Computed values

[ωB97X-D3(BJ)] reaction of Ti(NH2)3I with NH3 to form Ti(NH2)4 and HI in the gas phase: Ti–I interatomic distance for the bond that reacts in the first reactant = 2.59 Å, Mayer bond order of the reacting Ti-I bond in the first reactant = 0.99, Hirshfeld charge of Ti in the first reactant = 0.49 e, reacting H-N bond distance in reactant 2 = 1.01 Å, Mayer bond order (MBO) of the reactive H–N bond in the second reactant = 1.00
[ωB97X-D3(BJ)] exchange reaction TiH2I2(g) + SiH4(g) → TiH3I(g) + SiH3I(g): Ti–I interatomic distance for the bond that reacts in the first reactant = 2.50 Å, Mayer bond order of the reacting Ti-I bond in the first reactant = 1.24, Hirshfeld charge of Ti in the first reactant = 0.34 e, reacting Si-H bond distance in reactant 2 = 1.48 Å, Mayer bond order (MBO) of the reactive Si–H bond in the second reactant = 0.96, Hirshfeld charge on Si in the second reactant = 0.29 e
[ωB97X-D3(BJ)] pre-reaction complex of the gas-phase ligand exchange TiHI3 + BH3 → TiH2I2 + BH2I, singlet state: Ti–I separation for the bond that undergoes scission in the reaction = 2.51 Å, Mayer bond order for the titanium–iodine bond that undergoes cleavage in the reaction = 1.34, B–H separation for the bond that undergoes scission in the reaction = 1.26 Å, Mayer bond order for the boron–hydrogen bond that undergoes cleavage in the reaction = 0.65, Ti–H distance (bond formed in the reaction) = 1.92 Å, MBO of the Ti–H bond that forms in the reaction = 0.30